DFT results

The (11-20) surface of AgCuBr2 (space group R3m) (4.2 Å film) was studied in PBE, where its CBM depth below vacuum equals 3.7 eV.
The Pb_Li defect in RbLiO (space group P63/mmc) (1 in 8) was studied in LDA (remark: doubtful: the moment doesn't fit the electron count, so bands are partly filled on this k-mesh), where its total magnetic moment per cell equals 0.875 μB and its highest spin moment of any atom equals 0.205 μB.
Within PBE, a neutral Co vacancy in ScCo2 (space group Fd-3m) (24-atom cell) (remark: doubtful) is found to have a total magnetic moment per cell of 13.78 μB.
Within PBE, MoCoAl10 (space group R-3) is found to have a D(E) averaged from about 0.4 eV below to about 0.4 eV above EF of 0.451 states/eV per atom.
A neutral C vacancy (site 2 of 2) in C (space group C2/m) (36-atom cell) was studied in rev-vdW-DF2 (remark: doubtful: the moment doesn't fit the electron count, so bands are partly filled on this k-mesh), where its calculated HOMO-LUMO gap equals 0.000 eV.
Within PBE+D3(BJ), a freestanding sheet of Sn5ZnO6 (space group Pmm2) (1 layer) is found to have a mean distance to the closest neighbouring atom of 2.143 Å, a vertical distance between the top and bottom atoms of 2.523 Å, a unit-cell parameter a of 4.026 Å and a b of 10.98 Å.
Within PBE+D3(BJ), Na3BN2 (space group P21/c) is found to have a calculated largest eigenvalue gap in the neighborhood of the Fermi level of 1.661 eV and a calculated HOMO-LUMO gap of 1.661 eV.
A (110)-oriented surface of zinc-blende ZnSe (8.0 Å film) was studied in PBE+D4 (remark: doubtful: it includes the strain energy of another functional's geometry), where its surface energy σ equals 0.5 J m⁻². Experimentally, it has a surface energy of 0.6 J/m² ((110) face, fracture energy, fracture experiments).
A (11-20)-oriented surface of KMo2AgC2 (space group P-6m2) (6.2 Å film) was studied in PBEsol, where its surface energy σ equals 1.1 J m⁻².
A (100)-oriented surface of Cd2ZnSe3 (space group I-4m2) (4.3 Å film) was studied in HSE06@PBE, where its IP equals 6.3 eV.
A (10-10)-oriented surface of Mg2Sn (space group P-62m) (19.4 Å film) was studied in LDA, where its work function Φ equals 3.8 eV.
Within RPBE, Cd substituting for Au in RbAu (space group Pm-3m) (1 in 16) (remark: doubtful: it includes the strain energy of another functional's geometry) is found to have a ΔE_sub of 0.4 eV.
Mg2Sn2SiGeO10 (space group Cm) was studied in PBE, where its me* equals 0.31 m₀.
Within PBE, the (100) surface of Cu2Sb (space group P4/nmm) (8.1 Å film) is found to have a D(E) averaged from about 0.2 eV below to about 0.2 eV above EF of 0.387 states/eV per atom.
The Cu_Zn defect in ScZnAlO4 (space group R3m) (under -3% of biaxial strain in the (0001) plane (on the ordered crystal's own axes), 1 in 4) was studied in r²SCAN, where its ΔE_sub equals 2.6 eV.
Within r²SCAN, Pb substituting for Sb in AuSb2 (space group Pa-3) (1 in 16) is found to have a D(E) averaged from about 0.4 eV below to about 0.4 eV above EF of 0.407 states/eV per atom.
The (11-20) surface of MgZnO2 (space group R-3m) (4.5 Å film) was studied in PBE, where its CBM depth below vacuum equals 3.7 eV.
A freestanding sheet of Bi2InSbS2Te4 (space group Pm) (2 layers) was studied in PBE+D3(BJ), where its me* equals 0.14 m₀.
Within r²SCAN, a (001)-oriented surface of α-WSi2 (7.8 Å film) is found to have a work function Φ of 4.6 eV. As measured, WSi2 (I4/mmm) has a work function of 4.7 eV (approximate mid-value of reported values).
A (110)-oriented surface of Mo (space group Im-3m) (15.7 Å film) was studied in LDA, where its D(E) averaged from about 0.2 eV below to about 0.2 eV above EF equals 0.794 states/eV per atom.
Bi3SbTe6 (space group R3m) was studied in r2SCAN+D3(BJ), where its unit-cell parameter a equals 4.366 Å and its c-axis length equals 62.46 Å.
A sheet of beta-MgCl2 (space group P-3m1) (4 layers) was studied in PBE+D3, where its CBM depth below vacuum equals 2.4 eV.
A freestanding sheet of WMoTe2S2 was studied in rSCAN, where its D(E) averaged from about 0.4 eV below to about 0.4 eV above EF equals 0.241 states/eV per atom.
Within GFN1-xTB (tight binding), In6N5P (space group P3m1) is found to have an elastic stiffness constant C44 of 18.59 GPa.
Within PBE, RuPt4 (space group I4/mmm) is found to have a unit-cell parameter a of 2.765 Å and a c-axis length of 19.86 Å.
A (11-20)-oriented surface of Al5PAs4 (space group R3m) (4.0 Å film) was studied in WC (remark: doubtful: it includes the strain energy of another functional's geometry), where its surface energy σ equals 0.7 J m⁻².
Within PBE+D3(BJ), NbMoS4 (space group C2/m) is found to have a unit-cell parameter a of 24.37 Å, a b of 3.232 Å, a c-axis length of 5.603 Å, a density ρ of 4.901 g cm⁻³, a mean distance to the closest neighbouring atom of 2.416 Å and a β angle of the conventional unit cell of 103.1 degrees.
AuCuSn2 (space group Imm2) was studied in PET-MAD-S 1.6 (machine-learned potential), where its Hill-averaged shear modulus GH equals 27.24 GPa and its Hill-averaged Young's modulus equals 73.53 GPa.
A (11-20) surface slab of LiPt (about 8 Å thick, with Au for the outermost Li) was studied in LDA, where its work function Φ equals 5.1 eV.
NiO (space group Fm-3m) was studied in optB86b-vdW (remark: doubtful), where its D(E) averaged from about 0.2 eV below to about 0.2 eV above EF equals 0.880 states/eV per atom and its mean Fermi speed equals 4.269 10⁵ m/s.
Within PBEsol, KAgNa2Ti2O6 (space group C2) (remark: doubtful: the cell and its end members may not have kept one structure) is found to have an E_mix (ref. KNaTiO3 and AgNaTiO3, both C2/c) of 4.669 meV atom⁻¹.
Hf2ZrTaSi8 (space group C222) was studied in RPBE (remark: doubtful: it includes the strain energy of another functional's geometry), where its E_form equals -0.5 eV/atom.